DFT results

compound, case, theory, remark, ΔEB(Cu 2p) relative to Cu_Ga (q = -2) [eV]
zinc-blende GaAs, "(Si_Ga + Cu_Ga) complex, charge -1, atom: Cu with 4 As at 2.35 to 2.37 Å, part of the defect", PBEsol ΔSCF on r²SCAN geometries, "such values missed their lab check, which had only other elements; one k-point can split like atoms by about 0.3 eV", 0.27